Calculated properties

- orthorhombic ordered Mg₀.₅Zn₀.₅O (space group Pmc2₁), interstitial cobalt atom (Coᵢ), ordered alloy, elemental reference states for all atomic chemical potentials: rev-vdW-DF2 with HSE06 band edges (remark: a lower state may be missing; an unsure finite-size correction; not checked against measurements) formation energy with the Fermi level at midgap 2.88 eV, ground-state defect charge for EF − EV = Eg/2 2 e
- 2H-AlN, complex of a magnesium substitutional on aluminum and a titanium substitutional on aluminum (Mg_Al–Ti_Al), charge 0, atom: Ti with 4 N at 1.87 to 1.94 Å, part of the defect: r2SCAN ΔSCF (remark: such values missed their lab check, which had only other elements) Ti 2p binding energy minus that of titanium substituting for aluminum in charge state +1 -0.65 eV, initial-state contribution to the Ti 2p core-level shift relative to substitutional Ti on the Al site in charge state +1 -0.68 eV, Ti 2p XPS shift due to final-state effects (referenced to titanium substituting for aluminum in the +1 charge state) 0.03 eV
- bare GaN(10-10), F atom (bonded to Mo; F-Mo 1.85 Å) of intact adsorbed MoF6, coverage 1.01 per nm²: HSE06 ΔSCF on r2SCAN+rVV10 geometries (remark: not checked against measurements; less sure, as electrons probably drifted into a level that the hole pulls down) F 1s binding energy minus that of F bonded to Mo in gaseous MoF₆ -4.01 eV
- non-crystalline In–Ga–Zn oxide with [In]:[Ga]:[Zn] = 2:1:3, O atom (bonded to 1 In, 1 Ga and 1 Zn; 3.07 Å from the defect) at an O vacancy holding two H (charge 0; as two H on metals; the missing O was bonded to 1 Ga and 3 Zn; nearest metals Zn at 1.9 Å, Zn at 2.0 Å, Zn at 2.5 Å, Ga at 3.2 Å and Zn at 3.3 Å): LAK on r2SCAN geometries (remark: such values missed their lab check; a learned potential made the glass) C_Q(¹⁷O) 5.29 MHz
- monoclinic ZrO2 (space group P21/c), F on O's site next to Y on Zr's site, charge -1, spin 1/2, on the O site with 3 Zr at a mean 2.09 Å, about C1 symmetry, nucleus: Zr with 6 O at 2.09 to 2.30 Å and 1 F at 2.18 Å, with the most spin: r2SCAN on HSE06 geometries (remark: hardly checked against measurements for such a metal; the orbital term is left out, and may be large; the isotropic part lacks core polarization; in a test radical the isotropic part was over 25% off the all-electron value) ⁹¹Zr dipolar hyperfine term T (A∥ = a_iso + 2T) -8.66 MHz
- Si(110):H (1 H per top Si), etch step (*Si)SiF3 → *SiF + SiF2(g) (SiF2 leaving; once the site has reacted with 2 HF), in-plane cell area of 1.25 nm²: r2SCAN+rVV10 zero-point correction to the activation barrier -0.06 eV
- cubic C (space group Fd3̄m), As on C's site at the intrinsic stacking fault on (111), 0 charge state, its own carrier present, heavy-doping regime: HSE06 on r2SCAN geometries (VASP) (remark: not checked against measurements; the cell has little or no gap) segregation energy at the site closest to the fault plane (negative = bound) -0.241 eV
- SiO₂/GaN (polar faces), Ga dangling bond (backed by three N) with added F (charge 0; at the interface at the Ga face (0001) of GaN; nearest its centre are F at 0.9 Å, Ga at 0.9 Å and N at 2.2 Å) in a stack: PBEsol on HSE06 geometries (remark: atoms' shifts narrowly missed their lab check; one small model of the interface) initial-state Ga 2p BE with the defect minus that without it, for one atom 0.9 Å from the defect center 0.06 eV, initial-state N 1s BE with the defect minus that without it, for one atom 2.2 Å from the defect center -0.04 eV, initial-state N 1s BE with the defect minus that without it, for one atom 2.4 Å from the defect center 0.13 eV, initial-state N 1s BE with the defect minus that without it, for one atom 2.5 Å from the defect center 0.24 eV, initial-state O 1s BE with the defect minus that without it, for one atom 3.0 Å from the defect center 0.03 eV, initial-state Ga 2p BE with the defect minus that without it, for one atom 3.1 Å from the defect center 0.04 eV
- bimolecular oxidative-addition reaction between Rh(CH₂CHCH₂)(CO)(g) and HF(g) producing RhH(CH₂CHCH₂)F(CO)(g): CCSD(T)//ωB97X-D3(BJ) (remark: the same calculation in ωB97M-V missed its lab check on transition metals' reaction enthalpies) enthalpy of reaction at 298 K -10.8 kJ mol⁻¹
- V_O+H near the interface of the HfO₂/SiO₂/Si(001) stack (model 2), interface 1 (upper Si(001) against SiO₂) + 0.8 Å into a-SiO₂: DFT-HSE06 (remark: one site in one model; not checked against measurements) hydrogen binding energy relative to the interstitial 2.7 Å inside amorphous SiO₂, with the Fermi level at the silicon valence band maximum (positive if bound) -1.16 eV, EB for H relative to H_i 2.7 Å into a-SiO₂ (EF at Si midgap, EB > 0 bound) -1.16 eV
- gas-phase dissociative electron attachment e⁻ + Pt(OH)(acac) → Pt(acac)⁻ + OH, acac: acetylacetonato: B2GP-PLYP-D3(BJ)//ωB97X-D3(BJ) (remark: not checked against measurements) thermochemical reaction threshold ΔE(0 K) 2.43 eV
- second transition state in the aqueous cleavage of the Si-O bond of Si(SiH3)3-OH (a cluster model of silicon) by water, 3 further explicit waters, in pure water, associative path; at this point: Si-O breaks and 2 H transfers: B3LYP-D4/C-PCM Si(central)–O(leaving) bond length 1.835 Å, magnitude of the imaginary frequency ν‡ 575 1/cm
- cleavage of the Mo–O bond by H₃PO₄ in water for the MoO₂(OH)-OMoO₂OH cluster model of MoO₃, explicit solvation +1 H₂O, etchant 1 mol·L⁻¹, initial binding of the incoming group at the metal: ωB97M-V/C-PCM//B3LYP-D4 (remark: this method missed its lab check; the metal has fewer neighbors than in many solids, so may react far more easily than its film; the metal may hold too few waters; ωB97M-V's barriers on metals are below measured ones; forms with a further bridge, which can be much lower, were left out) overall free-energy barrier ΔG‡ (25 °C, largest climb from the reactants or any earlier minimum) 48.3 kJ mol⁻¹, log10 k (Eyring, per bond, k in s⁻¹, 25 °C, 1 M etchant) 4.3
- 4H-SiC, complex of a magnesium substitutional on silicon and an oxygen substitutional on carbon (Mg_Si–O_C), 4H polytype, charge +1, spin 1/2, on the hexagonal site of C and the quasi-cubic site of Si, about C1 symmetry, nucleus: Si with 4 C at 1.85 to 1.89 Å, 1.85 Å from the atom with the most spin, the lower in isotropic coupling's size of 2 such: r2SCAN on HSE06 geometries (remark: the isotropic part lacks core polarization) A_iso(²⁹Si) 25.4 MHz, ²⁹Si dipolar hyperfine coupling T (A∥ = a_iso + 2T) 0.56 MHz
- amorphous Ga-Zn mixed oxide with a molar Ga-to-Zn ratio of 1:2, mean spectrum of 8 random O atoms, quenched sample no. 3, free of defects, convolved with a 1 eV broadening function, energies calibrated on the observed peak of ZnO: r2SCAN with half a core hole (remark: such values missed their lab check; a learned potential made the glass) photon energy at which the O K-edge absorption cross section first reaches 0.25 Mb 532.53 eV, center of gravity of the O K-edge absorption from 528 to 548 eV 539.10 eV, O K-edge XAS peak position (only peak) 537.0 eV
- InGaZnO₄:Nb (R3m) at a doping concentration of 4.9×10²⁰ cm⁻³ (4% of Ga replaced), host crystal with unmixed Ga and Zn layers at its undoped r2SCAN lattice constants, regularly spaced neutral dopants on sites with mirror symmetry only, without spin-orbit effects: TASK on r2SCAN geometries (remark: not checked against measurements) EF relative to the CB edge (undoped host, rigid bands, equal number of added electrons) 1.051 eV, density of states at the Fermi energy for a rigid-band model of the pristine host with equal electron density 1.7e+21 per eV per cm³
- interstitial O in amorphous InGaZnO4 of low density (5.53 g/cm³), at a site where it rests at charge 0 as a peroxide ion, with O bonded to Ga at 1.94 Å, In at 2.19 Å, and O bonded to Ga at 2.02 Å, In at 2.14 Å, Fermi level at the conduction band minimum, against ½O2: HSE06 (relaxed in HSE06) (remark: a learned potential made the glass; not checked against measurements, and a related check on crystals missed; one site in one model) formation energy in charge state 0 0.88 eV, formation energy in charge state -1 0.16 eV, formation energy in charge state -2 -1.40 eV
- gaseous BF3(PMe3), name: trifluoro(trimethylphosphine)boron: G0W0@ωB97X-D3(BJ)//ωB97X-D3(BJ) ionization energy of occupied level 1, counted from the highest, degenerate levels grouped 10.6 eV, ionization energy of occupied level 2, counted from the highest, degenerate levels grouped 13.2 eV, ionization energy of occupied level 3, counted from the highest, degenerate levels grouped 13.3 eV, ionization energy of occupied level 4, counted from the highest, degenerate levels grouped 13.7 eV, ionization energy of occupied level 5, counted from the highest, degenerate levels grouped 14.4 eV, ionization energy of occupied level 6, counted from the highest, degenerate levels grouped 14.8 eV
- N substituting for O near the a-HfO₂/a-InGa₃Zn₂O₈ interface, 0.6 Å into the amorphous InGa3Zn2O8 from interface 1, at a site bonded to 1 Ga + 1 Hf + 1 Zn, Fermi level at the VBM of amorphous InGa3Zn2O8, against N2 molecules and O2 molecules: HISS (remark: one site in one model; includes a wider rearrangement of the stack; not converged with the cell's size; not checked against measurements) defect formation energy in charge state +4 -7.68 eV, defect formation energy in charge state +3 -5.09 eV, defect formation energy in charge state +2 -2.17 eV, defect formation energy in charge state +1 1.18 eV
- tetragonal HfSiO₄ (space group I4₁/amd), complex of a titanium substitutional on hafnium and an oxygen vacancy (Ti_Hf–V_O), charge -2, spin 1, about Cs symmetry, nucleus: Si with 4 O at 1.58 to 1.65 Å, 3.16 Å from the atom with the most spin: DFT-HSE06 atomic spin population (Voronoi partitioning) 0.004 electrons, atomic s spin population ρs (PAW sphere) 0.001 electrons, p-projected spin magnetization within the atom's PAW sphere 0.002 electrons
- zinc-blende GaAs, gallium-on-arsenic antisite (Ga_As), net magnetization 1 μB (q = -1), 0 μB (q = -2): HISS (remark: this method missed its lab check) (-/2-) thermodynamic transition level above the valence band edge 0.89 eV, (-/2-) thermodynamic transition level below the conduction band edge 0.82 eV
- amorphous In-Ga mixed oxide with a molar In-to-Ga ratio of 2:1, O atom (bonded to 4 In; 2.92 Å from the defect) at interstitial H (charge +1; as a hydroxyl; nearest metals In at 2.6 Å, In at 2.8 Å, In at 2.8 Å, Ga at 3.3 Å and In at 3.6 Å): DFT-r2SCAN (remark: not checked against measurements; a learned potential made the glass; without the cell's charged background, about 0.2 eV higher per unit of positive charge; with the core hole its sign may differ) initial-state O 1s core-level binding energy shift relative to the O average in the defect-free film -0.33 eV, defect-induced initial-state shift in the O 1s binding energy of the same atom -0.10 eV
- isolated slab of 6 cation layers cleaved from bulk rutile TiO₂ (P42/mnm) along the (110) plane, 2 × 1 lateral supercell, no passivation, Sm_Ti ×2 and V_O ×1 per 38 Å² cell, dopants in the outermost cation plane: r2SCAN+rVV10 (remark: not checked against measurements; includes a lasting rearrangement of the host) mean effective coordination number (ECoN) of Sm 6.2, average Sm bond length 2.330 Å, mean net atomic charge of Sm from Bader analysis 2.13 e, closest Sm···Sm contact distance 3.19 Å, distance from the O vacancy to the nearest Sm atom 1.49 Å, mean bond-vector change far from the dopant atoms 0.03 Å
- alpha-SnO (space group P4/nmm), vacancy of O next to interstitial H, charge +1, Cs but nearly D2d symmetry, local vibrational mode: the highest of 3: DFT-r2SCAN (remark: the H fills the vacancy) harm. freq. 874 1/cm, harmonic vibrational frequency (72-site supercell, single k-point) 857 1/cm, harmonic wavenumber with deuterium substituted for the hydrogen atom of the defect 640 1/cm
- an extra Br atom in amorphous TaN, in one cell, at the highest saddle of the easiest endless path, with nearby atoms Ta 2.48, N 2.55, Ta 2.56, Ta 2.68, Ta 2.77, Ta 2.79, Ta 2.79, Ta 3.07 Å away: DFT-r2SCAN (remark: a learned potential made the glass) Bader charge QB of bromine -0.82 e, approx. partial volume V_Br 23.7 Å^3, max. displacement u_max of the host atoms (reached by Ta) 1.56 Å
- hydrogenated amorphous silicon carbide (SiC:H) with 42% H (modelled as Si40C44H60), reaction Si-CH3 + H2S → Si-SH + CH4 of one molecule with one Si-CH3 bond, at one 1.88 Å bond picked as typical, with the attacked Si bonded to 4 C, and the leaving C to 3 H and 1 Si at angles of 106°, 108° and 120° to the bond: PBE0-D3(BJ) on r2SCAN+rVV10 geometries (remark: the same calculation in r2SCAN+rVV10 missed its lab check on reaction energies; the glass is a bond-switching model) E_products − E_reactants (free molecule and empty glass as reactants, byproduct removed to the gas phase) -0.92 eV
- gas-phase proton-transfer reaction Al(CH₃)₂Cl + PH₃ → Al(CH₃)(PH₂)Cl + CH₄: ωB97M-V//ωB97X-D3(BJ) (remark: this method missed its lab check on activation energies) Δ‡H at 298 K (singlet PES, referenced to separated reactants) 104.4 kJ mol⁻¹
- Langmuir–Hinshelwood step IrCl(CO)₃* + Zn* → Ir(CO)₃* + ZnCl* on the (111) surface of Ir precovered with 15.5 Zn per nm², A = 1.03 nm²: rev-vdW-DF2 (remark: the barrier may be too low, as DFT didn't follow the whole path; DFT didn't follow the whole path) r(Ir···Cl) of the scissile bond in the transition structure 2.39 Å, length of the forming Cl-Zn bond in the transition state 2.87 Å, abs(ν_imag) at the TS, rigid slab 22 1/cm, net Bader charge on the adsorbate in the activated complex -0.03 e, ZPE correction to the forward barrier 0.02 eV
- non-crystalline In–Ga–Zn oxide with [In]:[Ga]:[Zn] = 1:3:6, O atom (bonded to 1 Ga and 2 Zn at 1.85 to 1.97 Å) (the lower in coupling of 2 such), melt-quench model no. 6, without defects: DFT-r2SCAN (remark: such values missed their lab check; a learned potential made the glass) C_Q(¹⁷O) 3.56 MHz, asymmetry parameter of the nuclear quadrupole interaction 0.59
- amorphous In-Zn oxide (In:Zn = 1:5), O atom (bonded to 1 In and 3 Zn; 2.70 Å from the defect) at interstitial H (charge +1; as a hydroxyl; nearest metals Zn at 2.4 Å, Zn at 2.4 Å, Zn at 2.5 Å, In at 2.7 Å and Zn at 2.7 Å): LAK on r2SCAN geometries (remark: such values missed their lab check; a learned potential made the glass) C_Q(¹⁷O) -2.40 MHz
- α-Al2O3 (space group R-3c), Hf on Al's site next to interstitial H, charge +1, spin 1/2, about C1 symmetry, nucleus: O with 3 Al at 1.86 to 1.99 Å, 1 Hf at 2.00 Å and 1 H at 2.10 Å, 2.1 Å from the atom with the most spin, mean of 2 alike: DD-PBE0 on HSE06 geometries (remark: this charge is never the stable one) isotropic ¹⁷O HFCC -10.4 MHz, axial component of the ¹⁷O hyperfine tensor, (A∥ − A_iso)/2 -7.70 MHz, atomic spin population (Voronoi partitioning) 0.039 electrons
- amorphous In-Zn oxide (In:Zn = 1:2), Zn atom (bonded to 4 O; 3.93 Å from the defect) at interstitial H (charge -1; as a hydroxyl; nearest metals Zn at 2.2 Å, Zn at 2.2 Å, Zn at 2.6 Å, In at 2.7 Å and In at 2.9 Å): LAK on r2SCAN geometries (remark: such values missed their lab check; a learned potential made the glass; it may ionize in a larger cell; metals trap two of the electrons, and in HSE06 such forms are almost never as stable as charge +1) C_Q (e²qQ/h) of ⁶⁷Zn 17.7 MHz